According to GGA-PBEsol, LiSr2LaSe4 (P2/m) has a V/N of 27.7 Å³ per atom.

At the r2SCAN+SOC level, Ga1 Sr1 Y1 (#139) shows a V/N of 32.2 Å³ per atom.

According to r²SCAN, ordered Cs0.5Rb1.5PdH4 (#81) has a ⟨ε_∞⟩ of 2.727, a direction-averaged n(0) of 1.651 and a signed birefringence (n_ε − n_ω) of 0.021.

According to GGA-PBEsol, ordered AuIn0.5Ga0.5S2 (#82) (remark: without LO-TO splitting) has a maximum zone-center phonon frequency (no LO-TO splitting) of 328 cm^-1.

At the r²SCAN level, B20 NiSi (-2% (001) biaxial strain) shows a min. optical phonon freq. at Γ (imag. as negative) of 97.01 cm^-1.

At the r²SCAN level, Ge4 Ni3 Pt1 Ti4 (#215) shows an electron effective mass m* of 0.81 m₀.

According to PET-OMAD-S (machine-learned potential), Si1 Ta1 (#198) has a polycrystalline longitudinal elastic wave velocity v_l of 5.245 km/s, a transverse sound velocity v_t of the polycrystalline aggregate of 2.831 km/s and a Θ_D (elastic) of 376.7 K.

According to r2SCAN+D3(BJ), Cd1 La1 Mg1 Sc1 (#216) (+2% uniaxial deformation along [100], cell otherwise fixed) has an average DOS within approximately ±0.2 eV of the Fermi level of 1.118 states/eV per atom, a mean Fermi velocity ⟨v_F⟩ of 2.614 10⁵ m/s, an energy relative to the unstrained structure of 2.987 meV/atom and a uniaxial stress σ (positive in tension) of 1.824 GPa.

According to GGA-PBEsol, ordered In0.5Al0.5P0.25Sb0.75 (#156) has a Θ_D (elastic) of 237.0 K.

According to GGA-PBEsol, Co3 Ni1 Rh2 Ti2 (#69) (ε_[001] = +1.2%, uniaxial) (remark: without LO-TO splitting) has a maximum zone-center phonon frequency (no LO-TO splitting) of 291 cm^-1.

At the GFN1-xTB (tight binding) level, Al3 As5 B1 In1 (#160) shows a min. optical phonon freq. at Γ (imag. as negative) of -27.38 cm^-1.

According to DFT-LDA, ordered Ba0.75Ca0.25S (#65) has a V/N of 28.6 Å³ per atom.

According to GGA-PBEsol, Sr2IrPtN2 (Pmmm) has a formation energy per atom of -0.70 eV per atom.

According to DFT-LDA, Ag2 Hf1 O6 W1 (#148) has a formation energy per atom of -2.26 eV per atom.

According to MACE-MPA-0 (machine-learned potential), Ca1 Mn1 Sn1 (#129) (remark: not the ground state) has a min. optical phonon freq. at Γ (imag. as negative) of 62.16 cm^-1.

At the GGA-PBEsol level, Cu1 Mo1 (#51) (lattice fixed to that of MoPt) shows an average DOS within approximately ±0.2 eV of the Fermi level of 0.796 states/eV per atom, a mean Fermi velocity ⟨v_F⟩ of 3.708 10⁵ m/s, a direction-averaged Drude plasma frequency of 5.234 eV and a direction-averaged ρλ of 8.766 10⁻¹⁶ Ω m².

At the HSE level, CuCoP (F-43m) (remark: without LO-TO splitting) shows a maximum zone-center phonon frequency (no LO-TO splitting) of 353 cm^-1.

At the HSE level, ZnHgO2 (C2/c) (-4.5% biaxial strain in the (001) plane, other dimensions held) shows a calculated energy band gap of 2.57 eV.

According to rVV10, HfZrS3Te (Cm) (-0.75% biaxial strain in the (100) plane) has an average DOS within approximately ±0.2 eV of the Fermi level of 0.127 states/eV per atom, an energy relative to the unstrained structure of 1.163 meV/atom and a half-trace of the in-plane stress tensor (compression negative) of -0.924 GPa.

According to HSE, Mo1 Ru1 Ta1 V1 (#99) has a formation energy per atom of -0.40 eV per atom.

According to HSE, Ag2 Au1 In1 (#119) has an average DOS within approximately ±0.2 eV of the Fermi level of 0.236 states/eV per atom and a mean Fermi velocity ⟨v_F⟩ of 15.63 10⁵ m/s.

At the HSE level, Mg2 Pd2 Sc1 (#12) shows a min. optical phonon freq. at Γ (imag. as negative) of 82.75 cm^-1.

At the HISS level, D019 Mn3Ge (+2.4% (0001) biaxial strain) shows a min. optical phonon freq. at Γ (imag. as negative) of 66.66 cm^-1.

According to PBEsol+D3, Bi1 F5 N2 (#71) (remark: doubtful: it relaxed to a cell whose proportions differ from the given one's by over 8%) has an electron effective mass m* of 1.94 m₀.